First-principles data

* gas-phase abstraction Ir(MeCp)(chd) + CH3 → Ir(cyclo[CH2CHCHCHCHCH])(MeCp) + CH4, chd: 1,3-cyclohexadiene: ωB97X-D3(BJ) Hirshfeld charge on the Ir in the first product 0.15 e, C-H distance (new bond in the second product) 1.10 Å, C-H Mayer bond order (new bond in the second product) 1.00, Hirshfeld charge on the C in the second product -0.17 e
* gas-phase abstraction Ir(MeCp)(chd) + OH → Ir(cyclo[C(CH2)CHCHCHCH])(chd) + H2O, chd: 1,3-cyclohexadiene: ωB97X-D3(BJ) Hirshfeld charge on the Ir in the first product 0.16 e, O-H distance (new bond in the second product) 0.96 Å, O-H Mayer bond order (new bond in the second product) 1.00, Hirshfeld charge on the O in the second product -0.33 e
* gas-phase abstraction pathway from IrCl₃ + H to IrCl₂ + HCl: ωB97X-D3(BJ) Hirshfeld charge on the Ir in the first product 0.27 e, H-Cl distance (new bond in the second product) 1.28 Å, H-Cl Mayer bond order (new bond in the second product) 0.99